{"formula": "YAgCr2O8", "sg": "I-4", "xc": "r²SCAN+U", "magnetization M [μ_B/atom]": 0.0}
{"formula": "Y3Bi2Se", "sg": "P-3m1", "xc": "r²SCAN", "magnetization M [μ_B/atom]": 0.0}